{"compound": "MoReS4", "system": "neutral sulfur monovacancy (next to 2 Mo and 1 Re) in a sheet, 36-atom cell, from the pure elements", "method": "MACE-MPA-0 (machine-learned potential)", "E_form [eV]": 2.52}